Computed values

| Formula | System | Functional | Remark | Net Ru growth per cycle (400 °C) [atoms/nm²] |
|---|---|---|---|---|
| Ru(0001) surface under thermal ALD of Ru with RuOF4 and 1,3-cyclohexadiene supplied in turn | doses: 10 Pa for 2 s then 100 Pa for 10 s, with 5 s purges, chd: 1,3-cyclohexadiene | a mean-field microkinetic model on optB88-vdW//rev-vdW-DF2 (worse than guessing on published processes) | this model missed its lab check; no growth of Ru, with solid RuO2 favoured; that may be false, as this functional puts deposition too far uphill; not yet steady | 0.00 |